Crystal	System	Method	Remark	Initial-state O 1s binding energy shift due to the defect, for a single atom 3.6 Å from the defect centre [eV]	Initial-state Si 2p binding energy shift due to the defect, for a single atom 3.8 Å from the defect centre [eV]	Defect-induced initial-state Si 2p binding-energy shift for one atom 3.9 Å from the defect center (lower-valued of 2 site types at that distance) [eV]	Initial-state Si 2p core-level shift (CLS) in binding energy due to the defect for a single atom at 3.9 Å from its centre (higher in value of 2 inequivalent sites there) [eV]
(001)-oriented monoclinic HfO2 on amorphous SiO2	interstitial H (charge -1; 4.7 Å into the amorphous SiO2 from the interface; nearest its centre are H at 0.0 Å, Si at 1.5 Å and O at 2.2 Å) in a stack	PBEsol on HSE06 geometries	atoms' shifts narrowly missed their lab check; one small model of the interface	-0.77	-1.40	-0.58	-0.30